Simulation summary

formula & symmetry & system & theory & remark & total spin moment m$_{s}$ of the cell [μ_B] & largest atomic spin magnetic moment [μ_B] \\
\hline
2H-MoTe$_{2}$ & P6$_{3}$/mmc & Al$_{\mathrm{Mo}}$, substituted fraction x = 1/8 & DFT-LDA & doubtful & 0.084 & 0.022 \\